Computed values

DFT (r2SCAN) run on Au [Fm-3m], (111) surface, 7.1 Å film finished: specific surface energy = 0.90 J/m2 [measured: Au (Fm-3m): mean surface energy = 1.41 J/m² (at melting point, in vacuum, zero creep)]
DFT-PBEsol run on C(110) surface [Fd-3m, cubic], 3.8 Å thick hydrogen-passivated film finished: calculated smallest direct gap = 2.781 eV [measured: bulk C (diamond, Fd-3m): smallest direct gap = 7.12 eV (onset of direct absorption, natural diamond, optical absorption)]
PBE+D3(BJ) run on SnCuO2 [P4mm, tetragonal], Cd substitutional on Cu, 1-in-8 replacement finished: lattice constant a = 3.855 Å, c-axis length = 4.198 Å, average bond length at the dopant site (4 nearest neighbors) = 2.317 Å, change in cell volume per atom = 3.524 %
PBE+D3(BJ) run on Al3NO3 [R-3m, rhombohedral], Si substitutional on N, 1-in-4 replacement (remark: doubtful) finished: total spin moment m_s of the cell = 0.115 Bohr magnetons, largest on-site spin moment = 0.070 Bohr magnetons